Calculated properties

## Ni2W (Immm)
PET-OMat-S (machine-learned potential) results
remark: without LO-TO splitting
highest Γ-point phonon frequency: 256 1/cm

## AuNi2Pt3 (P4/mmm)
MACE-MPA-0 (machine-learned potential) results
remark: without LO-TO splitting
highest Γ-point phonon frequency: 229 1/cm